DFT results

| compound | space group | theory | remark | result |
|---|---|---|---|---|
| monoclinic LiAgYCl5 | C2/c, No. 15 | r2SCAN+rVV10 | - | field gradient Vzz (Li) 0.044 ×10²¹ V/m²; field gradient's asymmetry (Li) 0.24; quadrupole coupling size (Li) 0.043 MHz; highest NQR line (Li) 0.022 MHz; field gradient Vzz (Ag) 7.08 ×10²¹ V/m²; field gradient's asymmetry (Ag) 0.47 |
| orthorhombic La2NiTiS5 | Cmc21, No. 36 | DFT-r2SCAN | - | site moments (Ni) 0.30 μB; site moments (Ti) -0.26 μB |
| tetragonal CaLa2SnC | P4/mmm, No. 123 | DFT-r2SCAN | - | volume 27.4 Å³ per atom |
| trigonal CsVIO6 | P312, No. 149 | DFT-HSE06 | - | computed band gap 2.95 eV |
| orthorhombic C14H10CdN6Zn | Cccm, No. 66 | r2SCAN+rVV10 | - | energy above hull 254 meV/atom; cohesive energy 5.03 eV/atom; density 1.67 g/cm³ |
| orthorhombic Cm2(CN2)NCl | Cmmm, No. 65 | DFT-r2SCAN | - | electron effective mass 1.20 electron masses |
| tetragonal Rh2CrGe | I4/mmm, No. 139 | DFT-r2SCAN | - | colour CIELAB (L*) 83; colour CIELAB (a*) -3; colour CIELAB (b*) 2; colour CIELAB (C*) 4 |
| ThAgSn | P63/mmc | DFT-r2SCAN | - | field gradient Vzz (Sn) -3.71 ×10²¹ V/m²; field gradient's asymmetry (Sn) 0.00 |
| tetragonal MnAu5Zn4 | P4/mmm, No. 123 | DFT-r2SCAN | - | elastic constant (C11) 140 GPa; elastic constant (C12) 128 GPa; elastic constant (C13) 128 GPa; elastic constant (C33) 143 GPa; elastic constant (C44) 54.3 GPa; elastic constant (C66) 56.0 GPa |
| trigonal Hf2Ni3CuIn2 | P3m1, No. 156 | DFT-r2SCAN | - | unscreened plasma energy of free electrons 3.71 eV; least unscreened plasma energy over polarisations 2.36 eV; lowest plasmon 13.69 eV; sunlight absorbed by an opaque piece 49 %; daylight through a 10 nm film 27 %; width of hyperbolic range 0.00 eV |
| tetragonal Zr2WPd | P4/mmm, No. 123 | DFT-r2SCAN | metallic, and in good metals electrons carry most of the heat | bulk over shear modulus 2.96; longitudinal sound speed 4.65 km/s; transverse sound speed 2.24 km/s; mean sound speed 2.52 km/s; Debye temperature 283 K; minimum lattice thermal conductivity 0.72 W/(m K) |
| hexagonal LaNi3Ir2 | P6/mmm, No. 191 | DFT-r2SCAN | - | computed band gap with spin-orbit coupling 0.00 eV |
| orthorhombic CsIn3F10 | Pmma, No. 51 | r2SCAN with spin–orbit coupling | - | valence spin splitting 0.00 meV; valence spin splitting coefficient α 0.00 eV Å; conduction spin splitting 0.00 meV; conduction spin splitting coefficient α 0.00 eV Å |
| monoclinic C6H4N2S3 | Cc, No. 9 | r2SCAN+rVV10 | - | bulk over shear modulus 1.78; longitudinal sound speed 3.54 km/s; transverse sound speed 2.00 km/s; mean sound speed 2.23 km/s; Debye temperature 285 K; minimum lattice thermal conductivity 0.78 W/(m K) |
| tetragonal Sr3Pd2 | P4/mbm, No. 127 | DFT-r2SCAN | - | unscreened plasma energy of free electrons 1.76 eV; least unscreened plasma energy over polarisations 1.64 eV; lowest plasmon 6.83 eV; plasmonic quality −ε1/ε2 at 633 nm 0.25; sunlight absorbed by an opaque piece 46 %; daylight through a 10 nm film 36 % |
| tetragonal Sc5Al | P4/mmm, No. 123 | DFT-r2SCAN | - | magnetic moment 0.28 μB per atom |